At the DFT (r2SCAN) level, an O-vacancy defect near the SiO2–4H-SiC(11-20) interface (0.0 Å into the amorphous SiO2 from interface 1, total charge +1, reaction: Si-H-Si → Si-Si + H on a nearby anion) (remark: one path at one site in one model; not checked against measurements) shows a forward reaction barrier of 1.73 eV, an E_a,rev of 1.69 eV and a ΔE = E_final − E_initial of 0.04 eV.